When an In atom (bonded to 6 O; 3.31 Å from the defect) at interstitial H (charge -1; as H on metal; nearest metals Ga at 1.5 Å, Zn at 2.5 Å, In at 2.6 Å, Zn at 2.9 Å and In at 3.3 Å) in InGaZnO4 quenched into the amorphous state at 270 K ps⁻¹ is calculated with r2SCAN meta-GGA (remark: not checked against measurements; a learned potential made the glass; usually not the lowest form at this charge; without the cell's charged background, about 0.2 eV higher per unit of positive charge; with the core hole its sign may differ), the initial-state In 1s binding-energy shift (relative to its element's mean in the defect-free film) is -0.13 eV and the initial-state In 1s binding-energy shift (relative to the same atom without the defect) is -0.14 eV.

We ran r2SCAN meta-GGA on an In atom (bonded to 6 O; to 5 O without the defect; 2.94 Å from the defect) at interstitial H (charge +1; as a hydroxyl; nearest metals In at 2.5 Å, In at 2.8 Å, In at 2.9 Å, In at 3.1 Å and In at 3.1 Å) in amorphous oxide with a metal composition of In:Ga:Zn = 3:1:1 (remark: not checked against measurements; a learned potential made the glass; without the cell's charged background, about 0.2 eV higher per unit of positive charge; with the core hole its sign may differ) and found that its initial-state In 1s binding-energy shift (relative to its element's mean in the defect-free film) is 0.24 eV and its initial-state In 1s binding-energy shift (relative to the same atom without the defect) is 0.23 eV.